First-principles data

compound  symmetry  method  states at the Fermi level [per eV per atom]
Sc₂ZrRh₃Ge₃  Amm2, No. 38  r2SCAN meta-GGA  0.49